Calculated properties

CuAl2-type Zr₂Ni (+2.25% uniaxial strain along [110]) was studied in GGA-PBEsol, where its minimum optical phonon frequency ω_min at the Γ point (imaginary modes negative) equals 124.4 cm^-1.
Within PET-OMat-S (machine-learned potential), Hg₃Se₂Te (space group P3m1) is found to have a minimum optical phonon frequency ω_min at the Γ point (imaginary modes negative) of 19.15 cm^-1.
V2Rh (space group Fd-3m) was studied in GGA-PBEsol, where its minimum optical phonon frequency ω_min at the Γ point (imaginary modes negative) equals 134.4 cm^-1.
Ti₆Ga₂C (space group P4/mmm) (+1% uniaxial strain along [001]) was studied in GGA-PBEsol, where its minimum optical phonon frequency ω_min at the Γ point (imaginary modes negative) equals 137.1 cm^-1.
Within r²SCAN, AgMn2GaTe4 (space group I-42m) (on the lattice of AgZn2GaTe4) is found to have a minimum optical phonon frequency ω_min at the Γ point (imaginary modes negative) of 28.65 cm^-1.
Within GGA-PBEsol, copper gallium oxide (space group Pna2₁) is found to have a minimum optical phonon frequency ω_min at the Γ point (imaginary modes negative) of 60.48 cm^-1.
Within HSE, RbSnH (space group Ama2) (on the lattice of KSnH) is found to have a minimum optical phonon frequency ω_min at the Γ point (imaginary modes negative) of 39.96 cm^-1.
Be₂Al₂Si₂P₅N (space group P1) (-2.4% uniaxial strain along [100]) was studied in GGA-PBEsol, where its minimum optical phonon frequency ω_min at the Γ point (imaginary modes negative) equals 115.4 cm^-1.
Within PET-OMat-S (machine-learned potential), Ba₂IrZnO₆ (space group Fm-3m) (-2% biaxial strain in the (001) plane) (remark: not the ground state) is found to have a minimum optical phonon frequency ω_min at the Γ point (imaginary modes negative) of 60.75 cm^-1.
CaZn₂SO₆ (space group R-3) was studied in MACE-MPA-0+D3(BJ) (machine-learned potential), where its minimum optical phonon frequency ω_min at the Γ point (imaginary modes negative) equals 111.5 cm^-1.
Within HSE, Cu₆SnWSe₄S₄ (space group Imm2) (+1.6% biaxial strain in the (010) plane) is found to have a minimum optical phonon frequency ω_min at the Γ point (imaginary modes negative) of 50.70 cm^-1.
Within PET-OMat-S (machine-learned potential), HfCr₅Ga₂ (space group P-4m2) is found to have a minimum optical phonon frequency ω_min at the Γ point (imaginary modes negative) of 112.9 cm^-1.